DFT results

PBEsol run on InP in Pa-3, on the lattice of InAs finished: min. optical phonon freq. at Γ (imag. as negative) = 52.69 cm-1
PBE run on Zr2N2O in P2_1/m, #11, biaxial ε_∥ = -1.5%, (001) plane finished: min. optical phonon freq. at Γ (imag. as negative) = -83.06 cm-1
PET-MAD-S 1.6 (machine-learned potential) run on HfTiN2 in Pmmn, at 1.5 GPa finished: volume = 10.4 A^3/atom
MACE-MPA-0 (machine-learned potential) run on CaPbTi2O6 in Pmm2, #25 finished: volume = 13.8 A^3/atom